| crystal | symmetry | case | method | remark | result |
|---|---|---|---|---|---|
| Co4Cu | Immm | (001) surface, 18.2 Å film | PBE | doubtful: it includes the strain energy of another functional's geometry | surface energy γ 2.44 J m⁻² |
| Rb$_2$PbO$_3$ | Cmc2$_1$, no. 36 | Al-for-Pb substitution (AlPb), 1 out of 6 | PBE | - | net spin magnetisation per cell 1 μB; maximum spin magnetic moment on a single atom 0.383 μB |